Calculated properties

r2SCAN+rVV10 gives MoOF4 adsorbed on a full inhibitor layer of butanethiol (bound by BuSH → C4H9S* + ½ H2; 6.1 per nm²), less one molecule per cell, on bare W(110) (1.48 nm² cell) (remark: not checked against measurements; it binds more strongly between the inhibitors; the adsorbed precursor is ionized, so this holds only at about one per cell; the reference layer relaxed to a lower form) a molecular adsorption energy (negative if bound) of -1.77 eV.

rev-vdW-DF2//r2SCAN+rVV10 gives H2O adsorbed on a full inhibitor layer of butyl(dimethylamino)dimethylsilane (bound by SiMe2(nBu)(NMe2) → SiC8H20N* + ½ H2; 1.9 per nm²) on pristine Ru(0001) (1.57 nm² supercell) (remark: r2SCAN+rVV10 missed its lab check on layers' densities and losses) a molecular adsorption energy (negative if bound) of -0.28 eV.

ωB97M-V//r2SCAN+rVV10 predicts that H2 adsorbed on a full inhibitor layer of butyltrihydroxysilane (bound by Si(nBu)(OH)3 + H* → SiC4H11O2* + H2O; 2.8 per nm²) on amorphous SiO<sub>2</sub> with 4.1 OH/nm² (1.45 nm² supercell) (remark: r2SCAN+rVV10 missed its lab check on layers' densities and losses; one patch of a glass that a learned potential made; the slab has a lower form) has a molecular adsorption energy (negative if bound) of -0.09 eV.

RPBE//r2SCAN+rVV10 gives H2 adsorbed on disordered RuO2 layer on Ru(0001), with 3.8 OH per nm² (a model of ruthenium's native oxide), carrying the product of O-H* + MoO2Br2 → O-MoO2Br* + HBr (1.57 nm² supercell) (remark: not checked against measurements; its electronic state is in doubt; one patch of a glass that a learned potential made) a molecular adsorption energy (negative if bound) of 0.01 eV.

rev-vdW-DF2//r2SCAN+rVV10 gives Mo(CO)6 adsorbed on a full inhibitor layer of hexanethiol (bound by HexSH → C6H13S* + ½ H2; 5.9 per nm²) on pristine Mo(110) (1.54 nm² supercell) (remark: not checked against measurements) a molecular adsorption energy (negative if bound) of -0.31 eV.

HSE06-D3(BJ)//r2SCAN+rVV10 gives HfCl4 adsorbed on a full inhibitor layer of 1,2,4-triazole (bound by triazole + OH* → C2H2N3* + H2O; 4.2 per nm²), less one molecule per cell, on amorphous HfO<sub>2</sub> with 6.7 OH/nm² (1.19 nm² supercell) (remark: not checked against measurements; one patch of a glass that a learned potential made; the adsorbed precursor has a lower state, perhaps behind a barrier) a molecular adsorption energy (negative if bound) of -1.53 eV.

HSE06-D3(BJ)//r2SCAN+rVV10 gives (2,4-dimethylpentadienyl)(ethylcyclopentadienyl)ruthenium adsorbed on amorphous MoO3 with 4.1 OH per nm² (a model of molybdenum's native oxide) (1.46 nm² cell) (remark: not checked against measurements; an electron probably moves on adsorption; its electronic state is in doubt; one patch of a glass that a learned potential made; the adsorbed molecule is an ion) a molecular adsorption energy (negative if bound) of -2.00 eV.

optB88-vdW//r2SCAN+rVV10 gives H2O adsorbed on a full inhibitor layer of butanal (bound by butanal → C4H7O* + ½ H2; 5.6 per nm²) on clean (100) surface of TiN (1.78 nm² supercell) (remark: r2SCAN+rVV10 missed its lab check on layers' densities and losses; includes a rearrangement of the surface) a molecular adsorption energy (negative if bound) of -1.09 eV.